Computed values

We ran ωB97M-V//r2SCAN+rVV10 on the reaction Zr(OiPr)4* + 4 H* (on O) → Zr vacancy holding 4 H + Zr(OiPr)4(g) at a top Zr atom (originally bonded to 6 O) on clean (-111)-oriented slab of monoclinic ZrO$_{2}$ (simulation cell with a 1.33 nm² cross-section parallel to the surface) (remark: not checked against measurements; a state may be metastable; the last uptake includes an O atom's return to its site) and found that its ΔE$_{des}$ of the etch product is 4.62 eV.